cubic Al2Pd (Fm-3m), at 8 GPa by HISS+SOC => calculated band gap 0.00 eV
rhombohedral PbS3Se2Zn4 (R3m) by PBEsol => calculated band gap 0.57 eV
rhombohedral Ag2Cl6GaNa (R3), on the lattice of NaAg2InCl6 by HSE06 => calculated band gap 3.28 eV
CuAl (Cmcm) by N12 => calculated band gap 0.00 eV [expt.: CuAl (body-centered orthorhombic): band gap 0 eV (metallic, no gap)]
trigonal Al3As6Ga2In (P3m1), -1.6% uniaxial strain along [11-20] by HSE06 => calculated band gap 1.37 eV
rock-salt AsGa by HSEsol+SOC => calculated band gap 0.00 eV [expt.: AsGa (F-43m): band gap 1.35 eV (direct)]
tetragonal BaSSe2 (P-42_1m) by TASK => calculated band gap 1.83 eV
orthorhombic GeOSr3 (Pnma), +2.4% uniaxial strain along [010] by evGW0@r2SCAN (remark: doubtful: the k-mesh, or the interpolation on it, may be too coarse) => calculated band gap 0.73 eV
trigonal ordered Ti0.25Zr0.75SSe (P3m1), -0.5% uniaxial strain along [1-100] by mBJ => calculated band gap 0.70 eV
monoclinic Hf2Mo (C2/m), on the lattice of Ti2Mo by r2SCAN => calculated band gap 0.00 eV
trigonal ordered Mg0.25Cd0.25Hg0.5Se (P3m1), -3% biaxial strain in the (0001) plane, other dimensions held by r2SCANh => calculated band gap 0.63 eV
α-GeSe by PBEsol0 => calculated band gap 2.07 eV [expt.: band gap 1.08 eV (indirect)]
tetragonal Au9MnTi2 (P4/mmm) by optPBE-vdW => calculated band gap 0.00 eV
hexagonal Mg2O5Sc2 (P6_3/mmc) by PBEsol => calculated band gap 2.85 eV
tetragonal Br4Cs2I2Nb (I4/mmm) by r2SCAN => calculated band gap 0.00 eV
trigonal GeMg2O4 (P-3m1) by PBEsol+D3 => calculated band gap 3.47 eV [expt.: GeMg2O4 (spinel, Fd-3m): optical gap 5.1 eV (film, spectroscopic ellipsometry)]
Y2TaCo2 (Immm), -3% biaxial strain in the (001) plane by PBEsol => calculated band gap 0.00 eV
orthorhombic P5Sb3Sc10Te2 (Amm2) by r2SCAN-L => calculated band gap 0.00 eV
tetragonal CoRu3Si5W (P4mm), -1.2% biaxial strain in the (001) plane by HSE12s => calculated band gap 0.00 eV
Pt2PdSe6 (P-31m), +1.5% shear strain between [11-20] and [1-100] by HSE06+D3(BJ) => calculated band gap 0.00 eV
tetragonal Nb3Si2 (P4/mbm), -3% biaxial strain in the (110) plane, other dimensions held by LDA => calculated band gap 0.00 eV
VMo2 (P-3m1) by HSE06 => calculated band gap 0.00 eV
monoclinic ReTa4Te10 (Cm), -1% biaxial strain in the (001) plane by HSE06 => calculated band gap 0.00 eV
MnNi5Cu6 (Immm), at 9 GPa by PBEsol => calculated band gap 0.00 eV